Calculated properties

At the SevenNet-l3i5 (machine-learned potential) level, CaZrSe2 (space group P63/mmc) shows a K0 of 75 GPa.

According to HSE, NbS (space group P-6m2, No. 187) (-1% (10-10) biaxial strain) has a frequency of the lowest Γ-point optical mode (negative values denote imaginary frequencies) of 381.6 cm⁻¹.

At the r²SCAN level, La3YP4 (space group Pm-3m, No. 221) shows a speed of sound (shear waves, polycrystal) of 3.213 km/s and a θD^el of 354.6 K.

According to Stillinger-Weber (force field), Hg2SSe (space group I-42d) has a Voigt–Reuss–Hill shear modulus of 21.31 GPa, an isotropic Young's modulus in the Voigt–Reuss–Hill (VRH) scheme of 57.10 GPa, an elastic constant C11 of 80.66 GPa, an elastic constant C12 of 48.63 GPa, an elastic constant C13 of 48.76 GPa and an elastic constant C33 of 80.75 GPa.

At the GW (G₀W₀@HSE06) level, cubic perovskite CsCaCl3 (space group Pm-3m, No. 221) shows a computed band gap of 8.45 eV.

At the HSE level, Lu5YO9 (space group P31m, No. 157) shows a formation enthalpy of -3.61 eV per atom.

At the rVV10 level, Ge3S5Te (space group P31m, No. 157) shows a Voigt–Reuss–Hill shear modulus of 16.34 GPa, an isotropic Young's modulus in the Voigt–Reuss–Hill (VRH) scheme of 42.96 GPa, an elastic constant C11 of 108.1 GPa, an elastic constant C12 of 42.60 GPa, an elastic constant C13 of 21.80 GPa and an elastic constant C33 of 32.30 GPa.

According to SOGGA, LaTi2Ge4 (space group I4/mmm) has a volume of 17.9 A^3/atom.